Computed values

crystal	symmetry	case	theory	result
MgAs2	I4_122	Co on the As site	the study of a defect (r2SCAN, along one configuration coordinate)	full width at half maximum of the defect emission at room temperature 0.28 eV; defect electron-phonon coupling strength (Huang-Rhys S) 13.1
MgF2	Pa-3	In on Mg's site	the study of a defect (r2SCAN, along one configuration coordinate)	full width at half maximum of the defect emission at room temperature 0.92 eV; defect electron-phonon coupling strength (Huang-Rhys S) 39.7
massicot (PbO)	-	Ag on the Pb site	the study of a defect (r2SCAN+rVV10, along one configuration coordinate)	full width at half maximum of the defect emission at room temperature 0.57 eV; defect electron-phonon coupling strength (Huang-Rhys S) 24.0
alacranite (As8S9)	-	Sb on the S site	the study of a defect (r2SCAN+rVV10, along one configuration coordinate)	full width at half maximum of the defect emission at room temperature 0.25 eV; defect electron-phonon coupling strength (Huang-Rhys S) 9.5
Pb3ZrTi2O9	Pmm2	N on the O site	the study of a defect (r2SCAN, along one configuration coordinate)	full width at half maximum of the defect emission at room temperature 0.55 eV; defect electron-phonon coupling strength (Huang-Rhys S) 14.1
Sb8Se9S3	P-1	P on S's site	the study of a defect (r2SCAN+rVV10, along one configuration coordinate)	full width at half maximum of the defect emission at room temperature 0.34 eV; defect electron-phonon coupling strength (Huang-Rhys S) 23.8
beta-InSe	P6_3/mmc	Ni on the In site	the study of a defect (r2SCAN+rVV10, along one configuration coordinate)	full width at half maximum of the defect emission at room temperature 0.34 eV; defect electron-phonon coupling strength (Huang-Rhys S) 22.9
MgCd3Te4	P-43m	Cu on the Cd site	the study of a defect (r2SCAN+rVV10, along one configuration coordinate)	full width at half maximum of the defect emission at room temperature 0.24 eV; defect electron-phonon coupling strength (Huang-Rhys S) 11.2
beta-V2O5	P2_1/m	Co on the vanadium site	the study of a defect (r2SCAN+rVV10, along one configuration coordinate)	full width at half maximum of the defect emission at room temperature 0.52 eV; defect electron-phonon coupling strength (Huang-Rhys S) 16.5
Zn2WO4	C2/c	Cu on the Zn site	the study of a defect (r2SCAN, along one configuration coordinate)	full width at half maximum of the defect emission at room temperature 0.31 eV; defect electron-phonon coupling strength (Huang-Rhys S) 6.8
Mg4Se3S	R3m	P on the Se site	the study of a defect (r2SCAN+rVV10, along one configuration coordinate)	full width at half maximum of the defect emission at room temperature 0.43 eV; defect electron-phonon coupling strength (Huang-Rhys S) 15.7
chalcopyrite AgInS2	I-42d	W on Ag's site	the study of a defect (r2SCAN, along one configuration coordinate)	full width at half maximum of the defect emission at room temperature 0.21 eV; defect electron-phonon coupling strength (Huang-Rhys S) 5.3
MgIn2SnAs4	I-42m	Ni on the Sn site	the study of a defect (r2SCAN+rVV10, along one configuration coordinate)	full width at half maximum of the defect emission at room temperature 0.18 eV
monoclinic Ga2Se3	-	Pd on the Ga site	the study of a defect (r2SCAN, along one configuration coordinate)	full width at half maximum of the defect emission at room temperature 0.26 eV; defect electron-phonon coupling strength (Huang-Rhys S) 11.6
Ge4Se9	Pca2_1	As on the Se site	the study of a defect (r2SCAN+rVV10, along one configuration coordinate)	full width at half maximum of the defect emission at room temperature 0.29 eV; defect electron-phonon coupling strength (Huang-Rhys S) 9.1
Zn4Te3Se	P-43m	Tl on the Zn site	the study of a defect (r2SCAN+rVV10, along one configuration coordinate)	full width at half maximum of the defect emission at room temperature 0.31 eV; defect electron-phonon coupling strength (Huang-Rhys S) 19.9